Simulation summary

Crystal, Functional, Formation energy of a 5 nm nanoparticle (slabs relaxed with an MLIP only) [eV per atom]
rhombohedral CaUO4, "r2SCAN, with faces that PET-OMat relaxed and DFT didn't", -3.409